DFT results

Nb2W [P-1] was studied in TM, where its density of electronic states g(E) within roughly 0.2 eV on either side of the Fermi level equals 0.998 states/eV per atom. PdAuY2 [Fm-3m] was studied in vdW-DF3-opt2, where its density of electronic states g(E) within roughly 0.2 eV on either side of the Fermi level equals 0.717 states/eV per atom and its Fermi velocity averaged over the Fermi surface equals 5.283 10⁵ m/s. Sc2RuPt [P4/mmm] (+3% biaxial strain in the (100) plane) was studied in DFT (PBEsol) (remark: doubtful), where its density of electronic states g(E) within roughly 0.2 eV on either side of the Fermi level equals 0.250 states/eV per atom and its Fermi velocity averaged over the Fermi surface equals 4.970 10⁵ m/s. AuLaSb [P3m1] was studied in hybrid DFT (HSE06), where its density of electronic states g(E) within roughly 0.2 eV on either side of the Fermi level equals 0.459 states/eV per atom, its Fermi velocity averaged over the Fermi surface equals 5.053 10⁵ m/s, its GH equals 43.01 GPa, its Young's modulus (Voigt–Reuss–Hill average) equals 108.2 GPa, its stiffness matrix element C11 equals 163.1 GPa and its stiffness matrix element C12 equals 63.98 GPa. Al2Cu2IrPtTi2 [P-4m2] was studied in DFT (r2SCAN) (remark: doubtful: the average over energy may be far from the value at the Fermi level itself, and can even change the other way), where its density of electronic states g(E) within roughly 0.2 eV on either side of the Fermi level equals 0.600 states/eV per atom. Within DFT (r2SCAN), PdMoHf2 [Fm-3m] is found to have a density of electronic states g(E) within roughly 0.2 eV on either side of the Fermi level of 0.374 states/eV per atom, a Fermi velocity averaged over the Fermi surface of 4.443 10⁵ m/s, a GH of 76.68 GPa, a Young's modulus (Voigt–Reuss–Hill average) of 200.4 GPa, a stiffness matrix element C11 of 292.2 GPa and a stiffness matrix element C12 of 113.1 GPa. RhVMo2 [P4/mmm] was studied in DFT (r2SCAN), where its density of electronic states g(E) within roughly 0.2 eV on either side of the Fermi level equals 1.020 states/eV per atom, its Fermi velocity averaged over the Fermi surface equals 3.096 10⁵ m/s, its direction-averaged Drude plasma frequency equals 5.181 eV, its free-carrier plasma energy in the ab plane equals 5.235 eV, its bare c-axis plasma frequency ωp,c equals 5.071 eV and its bulk resistivity × MFP, directional mean equals 7.901 10⁻¹⁶ Ω m². ZnSnBi2 [I-42d] (+1.5% uniaxial strain along [001], other dimensions held) was studied in r²SCAN+SOC, where its density of electronic states g(E) within roughly 0.2 eV on either side of the Fermi level equals 0.118 states/eV per atom, its strain energy equals 1.281 meV/atom and its uniaxial tensile stress (negative in compression) equals 0.775 GPa. Within DFT (r2SCAN), Ge7C [Amm2] (-1.6% biaxial strain in the (001) plane) is found to have a density of electronic states g(E) within roughly 0.2 eV on either side of the Fermi level of 0.084 states/eV per atom, a strain energy of 5.081 meV/atom and a mean in-plane stress σ∥ (positive = tensile) of -2.577 GPa. Within hybrid DFT (HSE06), VZrHf2N4 [P-6m2] is found to have a density of electronic states g(E) within roughly 0.2 eV on either side of the Fermi level of 0.381 states/eV per atom. Within OFR2, AuNi2Si [P4/mmm] is found to have a density of electronic states g(E) within roughly 0.2 eV on either side of the Fermi level of 0.740 states/eV per atom and a Fermi velocity averaged over the Fermi surface of 3.199 10⁵ m/s. PbGeSi3 [R3m] (on the lattice of SnGeSi3) was studied in mBEEF, where its density of electronic states g(E) within roughly 0.2 eV on either side of the Fermi level equals 0.104 states/eV per atom. MnNi5 [Cmmm] was studied in r²SCAN+SOC, where its density of electronic states g(E) within roughly 0.2 eV on either side of the Fermi level equals 0.681 states/eV per atom, its largest local spin magnetic moment μ_spin equals 3.623 Bohr magnetons and its maximum on-site orbital magnetic moment (absolute value) equals 0.043 Bohr magnetons. Ta4N2PAs [P-6m2] (on the lattice of V4N2PAs) was studied in hybrid DFT (HSE06), where its density of electronic states g(E) within roughly 0.2 eV on either side of the Fermi level equals 0.355 states/eV per atom. Nb2Zr4B3C [C2] was studied in WC, where its density of electronic states g(E) within roughly 0.2 eV on either side of the Fermi level equals 0.701 states/eV per atom. Zr2SiPTe2 [P-4m2] was studied in r²SCAN-L, where its density of electronic states g(E) within roughly 0.2 eV on either side of the Fermi level equals 0.240 states/eV per atom. Sc3HfCu2 [P4/mmm] was studied in optB88-vdW, where its density of electronic states g(E) within roughly 0.2 eV on either side of the Fermi level equals 0.972 states/eV per atom. Within DFT (PBEsol), A15 Ta3Au [Pm-3n] (-1% biaxial strain in the (001) plane) is found to have a density of electronic states g(E) within roughly 0.2 eV on either side of the Fermi level of 1.450 states/eV per atom, a strain energy of 4.925 meV/atom and a mean in-plane stress σ∥ (positive = tensile) of -4.825 GPa. Al2Ni3AuTi2 [P-4m2] was studied in hybrid DFT (HSE06), where its density of electronic states g(E) within roughly 0.2 eV on either side of the Fermi level equals 0.592 states/eV per atom. Within rev-vdW-DF2, LaPtSi [I41md] is found to have a density of electronic states g(E) within roughly 0.2 eV on either side of the Fermi level of 0.655 states/eV per atom. Within DFT (r2SCAN), Pd4CuSi3 [P4/mmm] is found to have a density of electronic states g(E) within roughly 0.2 eV on either side of the Fermi level of 0.338 states/eV per atom. Within r²SCAN+rVV10, Ag7Ir [Fm-3m] is found to have a density of electronic states g(E) within roughly 0.2 eV on either side of the Fermi level of 0.363 states/eV per atom. Within hybrid DFT (HSE06), ZnIr7 [Fm-3m] (remark: doubtful) is found to have a density of electronic states g(E) within roughly 0.2 eV on either side of the Fermi level of 0.532 states/eV per atom. Al2Ta2Ti [P4/mbm] was studied in DFT (PBEsol), where its density of electronic states g(E) within roughly 0.2 eV on either side of the Fermi level equals 0.669 states/eV per atom, its GH equals 104.2 GPa, its Young's modulus (Voigt–Reuss–Hill average) equals 257.2 GPa, its stiffness matrix element C11 equals 285.1 GPa, its stiffness matrix element C12 equals 72.25 GPa and its stiffness matrix element C13 equals 125.7 GPa. Within HISS, Pd2MgCaSi2 [P-3m1] (on the lattice of CaMgPd2Ga2) is found to have a density of electronic states g(E) within roughly 0.2 eV on either side of the Fermi level of 0.346 states/eV per atom. Within DFT (r2SCAN), Mn [R-3m] (+1% biaxial strain in the (0001) plane) is found to have a density of electronic states g(E) within roughly 0.2 eV on either side of the Fermi level of 1.323 states/eV per atom, a Fermi velocity averaged over the Fermi surface of 2.883 10⁵ m/s, a strain energy of 3.958 meV/atom and a mean in-plane stress σ∥ (positive = tensile) of 5.810 GPa. Within hybrid DFT (HSE06), Hf2ZnCd [P4/mmm] (on the lattice of Hf2ZnIn) is found to have a density of electronic states g(E) within roughly 0.2 eV on either side of the Fermi level of 0.678 states/eV per atom and a Fermi velocity averaged over the Fermi surface of 4.416 10⁵ m/s. Within HISS, NiRu3 [Pmm2] is found to have a density of electronic states g(E) within roughly 0.2 eV on either side of the Fermi level of 0.729 states/eV per atom and a Fermi velocity averaged over the Fermi surface of 4.761 10⁵ m/s. PtCoGeSi [Pmc2_1] was studied in DFT (LDA), where its density of electronic states g(E) within roughly 0.2 eV on either side of the Fermi level equals 0.250 states/eV per atom. Within WC, CuAuTi4 [P4/mmm] (on the lattice of Ti4NiCu) is found to have a density of electronic states g(E) within roughly 0.2 eV on either side of the Fermi level of 0.590 states/eV per atom. IrO2 [P42/mnm] (-2.4% biaxial strain in the (110) plane) was studied in LAK, where its density of electronic states g(E) within roughly 0.2 eV on either side of the Fermi level equals 0.460 states/eV per atom. Nb4Ta3Sc [P4/mmm] was studied in HISS, where its density of electronic states g(E) within roughly 0.2 eV on either side of the Fermi level equals 1.086 states/eV per atom.